DFT results

Formula  Symmetry  Method  Longitudinal wave velocity of the polycrystalline aggregate [km s⁻¹]  v$_t$ (polycrystal) [km s⁻¹]  Elastic-constant Debye temperature T$_D$ [K]  measured
rock salt TaC  No. 225  PET-OMAD-S (machine-learned potential)  5.938  3.272  489.0  Debye temperature = 616 K (NaCl type, calorimetric)